Si3N4/Si(001), Si atom (bonded to 4 Si at 2.35 to 2.42 Å; 2.3 Å from the defect's centre; 7.8 Å into the Si from the other interface) at a Si vacancy (charge -1; spin moment 1 μB; 9.3 Å into the Si from the interface) in a stack | PBEsol ΔSCF on HSE06 geometries (remark: atoms' shifts narrowly missed their lab check; one small model of the interface; the frozen core made Si's shifts 12% too large in test molecules) | initial-state component of the Si 2p CLS vs. the same atom in the defect-free cell -0.28 eV | ΔE_B^final(Si 2p), screening term only, vs. the same atom without the defect -0.09 eV
amorphous phase of In-Ga-Zn-O with 1:3:6 cation stoichiometry, Zn atom (bonded to 4 O at 1.90 to 2.07 Å), pristine, quenched model 8 | r²SCAN (remark: such values missed their lab check; a learned potential made the glass) | nuclear quadrupole coupling constant C_Q of ⁶⁷Zn -25.9 MHz | EFG asymmetry parameter η 0.59
monoclinic zirconia, Pt-on-Zr substitution, charge -1, spin 1/2, about C1 symmetry, nucleus: Pt with 6 O at 1.98 to 2.29 Å, part of the defect and with the most spin | DD-PBE0 on HSE06 geometries (remark: this charge is never the stable one) | net unpaired spin inside the atomic Voronoi polyhedron 0.653 electrons
bixbyite indium oxide, Mg-on-In substitution adjacent to a Si-on-In substitution, charge +1, spin 1/2, on the In site with 6 O at a mean 2.18 Å and the In site with 6 O at a mean 2.19 Å, about C1 symmetry, nucleus: O with 1 Mg at 2.13 Å and 2 In at 2.13 to 2.24 Å, with the most spin | PBEsol on HSE06 geometries (remark: a lower, rearranged state exists) | isotropic part of the ¹⁷O hyperfine tensor -25.4 MHz | ¹⁷O dipolar hyperfine coupling T (A∥ = a_iso + 2T) -93.7 MHz | electric quadrupole interaction constant eQV_zz/h of O-17 -8.51 MHz | net unpaired spin inside the atomic Voronoi polyhedron 0.637 electrons
hydroxylated monoclinic HfO2(-111) surface with terminal and bridging OH densities of 2.3 and 2.3 nm⁻², respectively, reaction O-H* + Fe(iPr-amd)2 → O-Fe(iPr-amd)* + HiPr-amd (first ligand exchange; iPr-amd = N,N'-diisopropylacetamidinato), 1.31 nm² simulation cell | HSE06-D3(BJ)//r²SCAN+rVV10 (remark: r2SCAN+rVV10 missed its lab check on barriers) | maximum uphill energy along the full pathway through desorption, from any state to any later one 1.38 eV
single layer of SnS-type SiTe, coherent reversal path at constant lattice | r²SCAN (remark: not checked against measurements; the gap closes away from the polar form, so it's sensitive to the k-mesh) | energy barrier for polarization reversal 150.46 meV per 4-atom cell
amorphous phase of In-Ga-Zn-O with 4:1:1 cation stoichiometry, In atom (bonded to 5 O; 3.42 Å from the defect) at interstitial H (charge +1; as a hydroxyl; nearest metals Ga at 2.3 Å, Ga at 2.6 Å, In at 2.7 Å, Zn at 3.2 Å and In at 3.2 Å) | r²SCAN (remark: such values missed their lab check, which had only other elements; a learned potential made the glass) | C_Q (e²qQ/h) of ¹¹⁵In 276 MHz | EFG asymmetry parameter η 0.27
OH-terminated α-cristobalite SiO2(101) with 4.9 single Si-OH groups per nm², band of the O-H stretch of weakly hydrogen-bonded OH bonded to Si (the higher in wavenumber of 2 such; one mode per cell) at the reacting site after the step Zn-O-H* + HfCl4 → Zn-O-HfCl3* + HCl (earlier: ZnMe2 binds at O-H and loses Me as CH4, then H2O replaces the grafted group's Me with OH, releasing CH4), slab model with a cell area of 1.6 nm² | PBEsol (remark: such values missed their lab check in r2SCAN+rVV10; the product may have lower forms) | harmonic normal-mode frequency 3633 1/cm
zinc-blende gallium phosphide, Te-on-P substitution adjacent to H in an interstitial position, defect charge of 0 | r²SCAN | Ga Bader charge (one atom, 0.7 Å from the defect center) 0.84 e | mean Bader charge on 3 P atoms at 2.4 Å from the defect centre -0.80 e | mean Bader charge on 3 Ga atoms at 3.8 Å from the defect centre 0.83 e | mean Bader charge on 3 Ga atoms at 4.1 Å from the defect centre 0.75 e | mean Bader charge on 3 P atoms at 4.4 Å from the defect centre -0.78 e | P Bader charge (one atom, 4.6 Å from the defect center) -0.80 e
a-In-Zn-O (cation ratio In:Zn = 2:1), O atom (bonded to 2 In and 2 Zn at 2.04 to 2.11 Å), pristine, quenched model 4 | r²SCAN (remark: such values missed their lab check; a learned potential made the glass) | nuclear quadrupole coupling constant C_Q of ¹⁷O 2.05 MHz | EFG asymmetry parameter η 0.88
bare Al(111) slab, surface Al atom (bonded to 9 Al, and to Al of the adsorbate; level with the adsorbate-free surface's top heavy atom; one of 2 alike) beside the adsorbed product of the step AlHMe2 → AlMe2* + H*, θ = 0.91 nm⁻² | r²SCAN+rVV10 (remark: the product may have lower forms) | d_min(Al–Al) 2.76 angstrom | longest Al–Al bond 2.90 angstrom | bond length from surface Al to adsorbate Al 2.71 angstrom
Pt(111), with a quarter layer of O in fcc hollows (2×2), surface Pt atom (bonded to 9 Pt, and to C of the adsorbate; 1.1 Å below the adsorbate-free surface's top heavy atom) beside the adsorbed product of the step Ru(dmbd)(CO)3 → Ru(dmbd)(CO)2* + CO* (dmbd = 2,3-dimethylbutadiene), coverage 0.94 per nm² | r²SCAN+rVV10 (remark: the program warned about the relaxation's electronic state; the product may have lower forms) | d_min(Pt–Pt) 2.78 angstrom | longest Pt–Pt bond 2.87 angstrom | d(Pt–C_ads) 1.84 angstrom